DFT results

r2SCAN+rVV10//rev-vdW-DF2 gives CH₃* on Al-terminated θ-CuAl₂(001) with 2.2 hfac/nm² (1.83 nm² cell, hfac: hexafluoroacetylacetonate) (remark: the same calculation in rev-vdW-DF2 missed its lab check on clean surfaces; the surface itself rearranges; the layer rearranges into a lower form than its reference; the search may have missed a lower arrangement of the layer; the clean surface's cell may differ in width) a change in adsorbate binding energy from the clean surface (positive = weakened, negative = strengthened) of 0.05 eV. LC-ωPBE-D3(BJ)/SMD//B3LYP-D4 predicts that the aqueous cleavage of the Si-Br bond of SiH3-Br by F⁻ (3 further explicit waters, etchant at 1 mol/L, associative path) (remark: this method missed its lab check; no saddle was found, so a constrained structure stands in for it) has a ΔG‡(TS2) with respect to the separated reactants for Si–Br bond scission at 25 °C of -24.5 kJ/mol.